crystal, symmetry, case, method, result
Ga3AlAs3Sb, "R3m, No. 160", "+2.4% biaxial strain parallel to (0001), zero out-of-plane strain", hybrid DFT (HSE06), "calculated smallest direct gap 0.481 eV; energy relative to the unstrained cell 13.41 meV/atom; mean in-plane stress, positive in tension 3.589 GPa"
Mg4Pb3S6Se, R3m, -, hybrid DFT (HSE06), calculated band gap 1.46 eV